We ran HSE06 hybrid DFT on As_i in ordered Ga0.25Al0.75P (P-43m) (alloy with ordered site occupancies) (remark: the guest may have taken a host atom's site) and found that its shortest As–P bond length, q = +4 is 2.36 Å.